DFT results

- trigonal SbB<sub>2</sub>O<sub>4</sub>F (11-20) (P3<sub>2</sub>), F termination above a half layer of O, B, BO, Sb, OF, SbB (out of SbB<sub>2</sub>), O, O, O (out of OF) and 2 O, from the bulk band edges: r²SCAN IP 7.58 eV
- CuBS2 (I-42d), Ho on Cu's site, in the growth that favours it most: r2SCAN with HSE06 band edges (remark: further charges may be stable) formation energy (charge +2, Fermi level at VBM) 2.20 eV, formation energy (charge +1, Fermi level at VBM) 4.06 eV, formation energy (charge 0, Fermi level at VBM) 5.85 eV
- Cd4Te3S (Pmn21), (100) surface, ending in Cd2TeS over Cd, from the bulk band edges: HSE06 IP 5.81 eV
- orthorhombic Ba<sub>7</sub>Ge<sub>6</sub> (121) (Pnma), Ba (out of BaGe) termination above Ba, a half layer of Ba<sub>4</sub>Ge<sub>4</sub>, Ba<sub>3</sub>Ge, Ge, Ge (out of BaGe) and Ba: r²SCAN electron work function 1.91 eV
- cubic HfRuIrGa (110) (F-43m), HfRuIrGa termination above HfRuIrGa: r²SCAN electron work function 4.45 eV
- monoclinic CsSbSe<sub>2</sub> (100) (P2<sub>1</sub>/c), Sb termination above Se: r2SCAN+rVV10 mean in-plane tensile surface stress 0.2 N/m
- RuIrO4 (Cmmm), (010) surface, ending in O over RuIrO2: r²SCAN γ<sub>surf</sub> 1.66 J/m^2
- skutterudite Co<sub>2</sub>Ge<sub>3</sub>S<sub>3</sub> (01-12), S termination above Ge, from the bulk band edges: r²SCAN electron affinity χ 4.07 eV
- Tutton salt Tl<sub>2</sub>Cu(SeO<sub>4</sub>)<sub>2</sub>·6H<sub>2</sub>O (010), O termination above H: r²SCAN unoccupied surface-state position below the conduction band edge 0.10 eV, mean in-plane tensile surface stress 0.1 N/m
- wurtzite gallium(III) nitride, interstitial Si diffusion, charge state +2: r²SCAN (remark: In r2SCAN a form with the displaced host atom further from the guest, or the host further rearranged, lies up to 0.3 eV below the lowest compact form) migration energy for two-dimensional diffusion in the (0 0 1) plane 1.25 eV, E<sub>m</sub> (3D, upper bound) 1.66 eV
- monoclinic ordered Hf<sub>0.5</sub>Zr<sub>0.5</sub>O<sub>2</sub> (Pc), Mg<sub>Hf</sub>-Si<sub>Hf</sub> associate, an ordered alloy: r²SCAN (remark: the host may rearrange around Mg_Hf–Si_Hf(0)) pair binding energy (> 0 is attractive) for Mg<sub>Hf</sub><sup>1-</sup> + Si<sub>Hf</sub><sup>1+</sup> -> (Mg<sub>Hf</sub>–Si<sub>Hf</sub>)<sup>0</sup> 1.48 eV
- trigonal Li<sub>2</sub>HfF<sub>6</sub> (lithium hexafluorohafnate) (P-31m), point defect Al<sub>Hf</sub>: HSE06 (remark: further charges may be stable) (1−/0) thermodynamic transition level above the valence band edge 1.92 eV, (1−/0) thermodynamic transition level below the conduction band edge 7.98 eV
- olivine-type sodium tetrachlorozincate (110), 2 Cl termination above ZnCl, from the bulk band edges: HSE06 IP 8.97 eV
- orthorhombic Mg<sub>2</sub>CdZn<sub>2</sub>Se<sub>5</sub> (010) (Imm2), CdSe termination above ZnSe, from the bulk band edges: HSE06 IP 6.35 eV
- tetragonal Sc<sub>2</sub>WO<sub>6</sub> (110) (P4<sub>2</sub>/mnm), O termination above 2 O, from the bulk band edges: HSE06 electron affinity χ 4.30 eV
- zinc blende gallium(III) arsenide, interstitial N diffusion, charge state 0, unpaired electrons: 1: r²SCAN 3D migration barrier 1.20 eV